Formula  Space group  Case  Method  Remark  Result
the gas-phase ion-pair formation e⁻ + CHFClI → CHFI⁺ + Cl⁻ + e⁻  -  -  PBE0-D3(BJ)//ωB97X-D3(BJ)  not checked against measurements  thermochemical threshold energy at 0 K 8.01 eV
a free-standing (101) film of 3 cation layers cut from tetragonal (P42/nmc) ZrO2  -  indexed on a 3.6 × 3.6 × 5.2 Å cell, with 4 H2O taken up on each face per 45 Å² cell  r²SCAN+rVV10  the same calculation in HSE06 missed its lab check; sensitive to the arrangement of H; the k-mesh can miss a band edge  ionisation energy (from the bulk band edge, mean of both faces) 5.92 eV
reaction TiCp(NH)* → Ti(NH)* + (Cp)* on N/Ti-terminated TiN(100)  -  -  RPBE//rev-vdW-DF2  -  activation barrier from the adsorbed reactant 2.44 eV
amorphous mixed oxide of indium, gallium and zinc in the atomic proportions 3:1:1  -  O atom (bonded to 1 In, 2 Ga and 1 Zn at 1.87 to 2.61 Å), no defects, quench #3  DFT (r2SCAN)  such values missed their lab check; a learned potential made the glass  quadrupole coupling C_Q of ¹⁷O 4.43 MHz; field-gradient asymmetry η 0.17
hydroxylated (101) surface of α-cristobalite SiO2, 4.9 OH nm⁻², all single silanols  -  reaction O-Co(C5H5)* + H2O + H2O → O-Co(OH)* + CpH + H2O (co-reactant's ligand exchange; following O-H* + CoCp2 → O-Co(C5H5)* + CpH; the grafted Co is bonded to one O and one OH of the surface), cell cross-section 1.63 nm² parallel to the surface  transition-state theory on r²SCAN+rVV10  this method missed its lab check on barriers; a spin crossing wasn't calculated; the products lie above the transition state; the reference surface isn't in its lowest form; the reference surface relaxed to a lower form  log10 of the rate constant of crossing the barrier in s⁻¹ (from the adsorbed state, 100 °C) -4.6; log10 of the rate constant of crossing the barrier in s⁻¹ (from the adsorbed state, 200 °C) -1.4; log10 of the rate constant of crossing the barrier in s⁻¹ (from the adsorbed state, 300 °C) 0.7; log10 of the rate constant of crossing the barrier in s⁻¹ (from the adsorbed state, 400 °C) 2.2
Na2CdPb  F-43m, No. 216  structure optimized with r2SCAN  r²SCAN + Boltzmann transport with a constant mean free path  this method missed its lab check; the bands' parts of the mean Hall coefficient nearly cancel, so unequal scattering could change even its sign  ordinary weak-field Hall coefficient at 295 K (negative if electron-like) -18.7 ×10⁻¹⁰ m³/C
free pair of neutral barium and osmium atoms  -  lowest state found, E(AB) − E(A) − E(B)  scalar-relativistic PBE0  not checked against measurements  interaction energy (0.4 Å apart) 8871.3 eV; interaction energy (0.45 Å apart) 6168.6 eV; interaction energy (0.5 Å apart) 4443.7 eV; interaction energy (0.6 Å apart) 2457.1 eV; interaction energy (0.7 Å apart) 1412.5 eV; interaction energy (0.8 Å apart) 841.1 eV
the gas-phase dissociative ionization e⁻ + TaCl4(OH) → TaCl4 + OH⁺ + 2 e⁻  -  -  ωB97M-V//ωB97X-D3(BJ)  not checked against measurements  thermochemical threshold energy at 0 K 17.26 eV